Simulation summary

1. zinc-blende GaAs, chromium at an interstitial site, in the growth that favours it most: r2SCAN with HSE06 band edges (remark: further charges may be stable) formation energy with the Fermi level at midgap 2.14 eV